{"formula": "cubic Cr(100) contact on orthorhombic KO(010)", "xc": "r2SCAN+rVV10 with HSE06 band edges", "remark": "this method failed a lab check: a barrier's change between two metals on one substrate", "Ec − EF at the interface [eV]": 1.44, "EF − Ev at the interface [eV]": 2.79}
{"formula": "Pmmn Cu3Al(001) on Im-3m Cr(100)", "xc": "r2SCAN+rVV10", "interfacial work of separation [J/m²]": 2.86, "shortest nearest-neighbour distance across the interface [Å]": 2.40, "ΔΦ (film relative to the substrate) [eV]": 0.92}
{"formula": "GeI2/PtSe2 heterobilayer", "xc": "r2SCAN+rVV10", "interfacial binding energy (Eb) [meV/Å²]": 11.98, "van der Waals gap [Å]": 3.621, "interfacial dipole shift [eV]": -0.11}
{"formula": "hexagonal Hf2S(10-12) covered by orthorhombic Cu3Sn(001)", "xc": "r2SCAN+rVV10", "interfacial work of separation [J/m²]": 2.83, "shortest nearest-neighbour distance across the interface [Å]": 2.46, "ΔΦ (film relative to the substrate) [eV]": 0.69}
{"formula": "tetragonal WO3(001) covered by cubic LuIr2(100)", "xc": "r2SCAN+rVV10", "shortest nearest-neighbour distance across the interface [Å]": 2.10, "interface dipole (ID) [eV]": -2.60}
{"formula": "Sn(100)/Al-ended Nb2AlC(0001) (211 MAX type)", "xc": "r2SCAN+rVV10", "interfacial work of separation [J/m²]": 1.79, "interlayer distance at the interface [Å]": 2.51}
{"formula": "Fm-3m KBr(100) on P212121 BaSiO3(001)", "xc": "r2SCAN+rVV10", "interfacial work of separation [J/m²]": 0.30, "shortest nearest-neighbour distance across the interface [Å]": 2.71, "interface dipole (ID) [eV]": 0.35}
{"formula": "In0.125Al0.875N/Al0.75Ga0.25N on AlN(0001)", "xc": "HSE06 with spin–orbit coupling", "remark": "this method failed a lab check: barrier for holes", "Ev(first layer) - Ev(second layer) [eV]": 0.213}